{"compound": "gas-phase reaction WHBr3 → WBr2 + HBr", "method": "transition-state theory on ωB97M(2)//PBE0-D3(BJ)", "remark": "not checked against measurements; the products need a change of spin", "log10 of the high-pressure-limit unimolecular rate constant k∞ in s⁻¹ at 200 °C": -20.2, "log10 of the high-pressure-limit unimolecular rate constant k∞ in s⁻¹ at 300 °C": -14.2, "log10 of the high-pressure-limit unimolecular rate constant k∞ in s⁻¹ at 400 °C": -9.9}